DFT results

formula & case & functional & remark & ⟨ECoN⟩ of Sc & average nearest-neighbor bond length of Sc [Å] & mean Sc Bader charge [e] & min. Sc–Sc pair distance [Å] & min. V_O–Sc spacing [Å] & mean change of the bond vectors well away from the dopants [Å] \\
\hline
a free-standing (001) film of 6 cation layers cut from monoclinic (P21/c) Hf0.5Zr0.5O2 & Hf and Zr in alternate planes, 2×1 cell, bare, doped with 2 Sc for Hf and 1 O vacancy per 53 Å² cell, dopants in the second cation layer at the face with the lower vacuum level before doping & r2SCAN+rVV10 & not checked against measurements & 5.6 & 2.106 & 2.09 & 3.39 & 2.24 & 0.04 \\